B6N5Sb (space group Cm) by DFT (LDA) => D(E) averaged from about 0.4 eV below to about 0.4 eV above EF 0.074 states/eV per atom
Zr8C3N5 (space group C2/m), C2/m ordering, 29% unlike pairs by r2SCAN+rVV10 => D(E) averaged from about 0.4 eV below to about 0.4 eV above EF 0.267 states/eV per atom, relative energy E_rel (reference: Cm ordering) 10.98 meV/atom